Computed values

| Compound | Symmetry | Method | Remark | Mixing energy relative to SrTiF₆ and CaTiF₆ in the R3̄m structure [meV atom⁻¹] |
|---|---|---|---|---|
| SrCaTi2F12 | R-3m | DFT-PBEsol | doubtful: the cell and its end members may not have kept one structure | -2.033 |